Compound, Space group, System, Method, Remark, Specific surface energy [J/m^2]
ZrTiCoSi2, "I-4m2, tetragonal", "(100) surface, 3.8 Å thick", revPBE, doubtful: it includes the strain energy of another functional's geometry, 1.66